Computed values

## Cr4AlC2P (space group P-6m2)
r2SCAN results
formation energy per atom: -0.2 eV per atom

## LiBiBr4 (space group C2/m)
r2SCAN shifted to the HSE06 gap with spin–orbit coupling results
RI at 589 nm (vibration direction 48° from a): 2.41
refractive index n along [010] at λ = 589 nm: 2.51
n(589 nm) at 19° from c: 2.62

## orthorhombic MgZr₅Ru₆ (space group Immm, orthorhombic)
r2SCAN results
formation energy per atom: -0.6 eV per atom

## monoclinic Y₃Ni₄Al₂ (space group C2/m, monoclinic)
r2SCAN results
Vzz at the Al nucleus: 3.55 ×10²¹ V/m²
asymmetry parameter η of the Al EFG tensor: 0.22
Al quadrupolar coupling constant CQ (absolute value): 12.6 MHz
maximum aluminum nuclear quadrupole resonance (NQR) frequency: 3.74 MHz